First-principles data

Pd2Ga (#62) by r2SCAN+rVV10 -> density 10.85 g/cm3, formation energy ΔEcp relative to the most competing phases -35 meV atom⁻¹, cohesion energy 4.63 eV/atom, D(EF) 0.40 per eV per atom
BaCa2Cu6Zn9 (#191) by r²SCAN -> density 6.50 g/cm3, cohesion energy 2.57 eV/atom, D(EF) 0.443 per eV per atom
RbAg3Nb4O12 (#12) by r²SCAN -> density 5.39 g/cm3, formation energy ΔEcp relative to the most competing phases 12 meV atom⁻¹, cohesion energy 5.70 eV/atom
K2CuP (#63) by r²SCAN -> density 2.75 g/cm3, formation energy ΔEcp relative to the most competing phases -33 meV atom⁻¹